## trigonal Ru2Co5Ge2Si2 (P3m1, trigonal), substitutional Al on the Co site (Al_Co) (next to 3 Co, 4 Ge, 3 Ru and 1 Si), x_Al = 20%
GGA-PBEsol results
remark: doubtful: the cells may differ in a second way, such as a distortion that only some of them made, so their differences needn't come from the stated change
mean distance from the doped site to its 11 nearest neighbours: 2.777 Å

## orthorhombic ScGe (010) surface (Cmcm, orthorhombic), slab thickness = 15.2 Å
PET-OMAD-S (machine-learned potential) results
surface energy: 1.06 J/m²